First-principles data

| formula | space group | system | method | result |
|---|---|---|---|---|
| ScPO4 | I-4 | (100) surface, 5.7 Å film | r²SCAN | surface energy per unit area 0.4 J/m2 |
| ordered IrNiGe0.75Si1.25 | Pm, #6 | - | r²SCAN | ΔHf -0.5 eV per atom |
| SnHfTeS3 | Pm, #6 | - | LDA | calculated bandgap energy 0.0 eV |
| VAgK2S4 | Fddd, #70 | - | r²SCAN | average electron effective mass 4.65 m_0 |